{"formula": "θ-MnN", "case": "(001) in-plane biaxial strain of +2.4%", "xc": "rev-vdW-DF2+SOC", "net moment [μB per atom]": 0.00}